1. LiMoS2 (space group P-1), holes: r²SCAN with spin–orbit coupling (remark: The undoped crystal's own electrons and holes change the coefficient by 10 μV/K or more up to 10¹⁹ per cm³ at 900 K, and the second set's often at heavier doping and lower temperature too. Those values hang on the gap, and on giving electrons and holes the same relaxation time. r2SCAN usually makes a gap too narrow. HSE06 gives these bands a gap of 1.59 eV) Seebeck coefficient (1e+18 cm⁻³ doping, 300 K) 742 μV K⁻¹, Seebeck coefficient (1e+19 cm⁻³ doping, 300 K) 544 μV K⁻¹, Seebeck coefficient (1e+20 cm⁻³ doping, 300 K) 346 μV K⁻¹, Seebeck coefficient (1e+21 cm⁻³ doping, 300 K) 150 μV K⁻¹
2. ZrTi2Pt4Sb4 (space group I-42m), holes: r²SCAN with spin–orbit coupling (remark: The undoped crystal's own electrons and holes change the coefficient by 10 μV/K or more up to 10¹⁹ per cm³ at 900 K, and the second set's often at heavier doping and lower temperature too. Those values hang on the gap, and on giving electrons and holes the same relaxation time. HSE06 gives these bands a gap of 1.40 eV) Seebeck coefficient (1e+18 cm⁻³ doping, 300 K) 583 μV K⁻¹, Seebeck coefficient (1e+19 cm⁻³ doping, 300 K) 387 μV K⁻¹, Seebeck coefficient (1e+20 cm⁻³ doping, 300 K) 209 μV K⁻¹, Seebeck coefficient (1e+21 cm⁻³ doping, 300 K) 88 μV K⁻¹
3. zinc-blende MgS, CB electrons: HSE06 with spin–orbit coupling Seebeck coefficient (1e+18 cm⁻³ doping, 300 K) -324 μV K⁻¹, Seebeck coefficient (1e+19 cm⁻³ doping, 300 K) -144 μV K⁻¹, Seebeck coefficient (1e+20 cm⁻³ doping, 300 K) -44 μV K⁻¹
4. Al2(CN2)3 (space group R-3c), holes: r²SCAN with spin–orbit coupling Seebeck coefficient (1e+18 cm⁻³ doping, 300 K) 706 μV K⁻¹, Seebeck coefficient (1e+19 cm⁻³ doping, 300 K) 508 μV K⁻¹, Seebeck coefficient (1e+20 cm⁻³ doping, 300 K) 313 μV K⁻¹, Seebeck coefficient (1e+21 cm⁻³ doping, 300 K) 137 μV K⁻¹
5. SrTi(PO4)2 (space group C2/c), electrons: r²SCAN with spin–orbit coupling Seebeck coefficient (1e+18 cm⁻³ doping, 300 K) -753 μV K⁻¹, Seebeck coefficient (1e+19 cm⁻³ doping, 300 K) -555 μV K⁻¹, Seebeck coefficient (1e+20 cm⁻³ doping, 300 K) -356 μV K⁻¹, Seebeck coefficient (1e+21 cm⁻³ doping, 300 K) -154 μV K⁻¹
6. Ag<sub>2</sub>Cr<sub>2</sub>O<sub>7</sub> (space group P-1, no. 2), hole-type charge carriers: HSE06 with spin–orbit coupling Seebeck coefficient (1e+18 cm⁻³ doping, 300 K) 701 μV K⁻¹, Seebeck coefficient (1e+19 cm⁻³ doping, 300 K) 503 μV K⁻¹, Seebeck coefficient (1e+20 cm⁻³ doping, 300 K) 308 μV K⁻¹, Seebeck coefficient (1e+21 cm⁻³ doping, 300 K) 129 μV K⁻¹
7. Cu<sub>3</sub>PO<sub>4</sub> (space group P-3m1, no. 164), CB electrons: r²SCAN with spin–orbit coupling (remark: The undoped crystal's own electrons and holes change the coefficient by 10 μV/K or more up to 10¹⁸ per cm³ at 600 K and up to 10¹⁹ at 900 K, and the second set's often at heavier doping and lower temperature too. Those values hang on the gap, and on giving electrons and holes the same relaxation time. r2SCAN usually makes a gap too narrow. HSE06 gives these bands a gap of 1.96 eV) Seebeck coefficient (1e+18 cm⁻³ doping, 300 K) -532 μV K⁻¹, Seebeck coefficient (1e+19 cm⁻³ doping, 300 K) -336 μV K⁻¹, Seebeck coefficient (1e+20 cm⁻³ doping, 300 K) -159 μV K⁻¹, Seebeck coefficient (1e+21 cm⁻³ doping, 300 K) -34 μV K⁻¹
8. Ag6TeO6 (space group R-3), holes: r²SCAN with spin–orbit coupling (remark: The undoped crystal's own electrons and holes change the coefficient by 10 μV/K or more up to 10¹⁹ per cm³ at 600 K and up to 10²⁰ at 900 K, and the second set's often at heavier doping and lower temperature too. Those values, of which some even have their sign reversed, hang on the gap, and on giving electrons and holes the same relaxation time. r2SCAN usually makes a gap too narrow. HSE06 gives these bands a gap of 1.20 eV) Seebeck coefficient (1e+18 cm⁻³ doping, 300 K) 722 μV K⁻¹, Seebeck coefficient (1e+19 cm⁻³ doping, 300 K) 526 μV K⁻¹, Seebeck coefficient (1e+20 cm⁻³ doping, 300 K) 329 μV K⁻¹, Seebeck coefficient (1e+21 cm⁻³ doping, 300 K) 137 μV K⁻¹